DFT results

rhombohedral MgN2Si in No. 160 by PW91 => ΔEf -1.01 eV/atom
orthorhombic MgTe3Zn2 in No. 25 by DFT-PBE => ΔEf -0.59 eV/atom
rhombohedral AgCu4PdSn2 in No. 160 by DFT-PBE (remark: doubtful: it includes the strain energy of another functional's geometry) => ΔEf -0.01 eV/atom
NbSnS2Se2 in P3m1 by rev-vdW-DF2 => ΔEf -0.66 eV/atom
tetragonal CeMoSi in No. 129 by MACE-MPA-0 (machine-learned potential) => ΔEf -0.41 eV/atom
HfO2 in C2/m by DFT-PBE => ΔEf -3.53 eV/atom; vs measured: HfO2 (monoclinic, P21/c): formation enthalpy = -1117.6 kJ/mol (298 K, combustion calorimetry)
monoclinic CoF3Li2O in No. 12 by PBE+U => ΔEf -2.53 eV/atom
orthorhombic S10Ta3V in No. 38 by DFT-r2SCAN => ΔEf -0.71 eV/atom
trigonal C5GeSn6 in No. 156 by MACE-MPA-0 (machine-learned potential) (remark: doubtful: it includes the strain energy of another functional's geometry) => ΔEf 0.71 eV/atom
Ba2FeTaO6 in Fm-3m by DFT-PBEsol => ΔEf -2.68 eV/atom
MgZnO2 in C2/m by DFT-PBE (remark: doubtful: it includes the strain energy of another functional's geometry) => ΔEf -1.96 eV/atom
monoclinic CoNi3Si4Ti4 in No. 6 by DFT (LDA) => ΔEf -0.88 eV/atom
PbTiO3 in P4mm by MS2 (remark: doubtful: it includes the strain energy of another functional's geometry) => ΔEf -2.45 eV/atom; vs measured: formation enthalpy = -1198.7 kJ/mol (macedonite, 298.15 K)
rhombohedral BiLi2O6P in No. 146 by DFT-PBEsol => ΔEf -1.68 eV/atom
orthorhombic Hg2SeTe6Zn5 in No. 44 by optB88-vdW => ΔEf -0.45 eV/atom
orthorhombic FeHSe2 in No. 58 by DFT-PBEsol => ΔEf -0.18 eV/atom